Simulation summary

Compound  Space group  System  Method  Remark  Ionisation energy [eV]
monoclinic Ga2SSeTe (010)  Cc, monoclinic  13.7 Å slab  sX-LDA  -  5.99
ZrHf<sub>2</sub>S<sub>4</sub>Se<sub>2</sub>  Cm  sheet, number of layers: 1  DFT (LDA)  -  6.12
SrCaNF  R3m  (11-20) surface, 7.2 Å film  DFT-PBEsol  -  2.55
zincblende beryllium oxide  -  (110) facet, t<sub>film</sub> = 10.8 Å  HISS  -  9.13
HgZn<sub>4</sub>Te<sub>5</sub> (mercury zinc telluride)  Imm2  (100) facet, t<sub>film</sub> = 4.3 Å  DFT-HSE06  -  5.83
Al<sub>3</sub>PAs<sub>2</sub>  Imm2  (010) facet, t<sub>film</sub> = 6.0 Å  DFT-PBEsol  -  5.55
La<sub>5</sub>P<sub>4</sub>As  Immm  (100) facet, t<sub>film</sub> = 8.5 Å  DFT-PBEsol  -  3.35
Cu<sub>2</sub>SnCl<sub>6</sub> (copper tin chloride)  R3  sheet, 2 monolayers  HSE06+D3  doubtful  6.98
AgAt (silver astatide)  F-43m  (110) facet, t<sub>film</sub> = 9.4 Å  DFT-r2SCAN  -  5.62
Zr<sub>2</sub>La<sub>2</sub>O<sub>5</sub>Te<sub>2</sub>  I4/mmm  (101) facet, t<sub>film</sub> = 8.1 Å  r²SCAN+D3(BJ)-ATM  -  3.49
RbKZn<sub>2</sub>P<sub>2</sub> (rubidium potassium zinc phosphide)  P-3m1  (11-20) facet, t<sub>film</sub> = 8.1 Å  HSE12  -  4.15
MgLa<sub>2</sub>P<sub>2</sub> (magnesium lanthanum phosphide)  P4/mbm  (101) facet, t<sub>film</sub> = 10.6 Å  HSE12s  -  3.09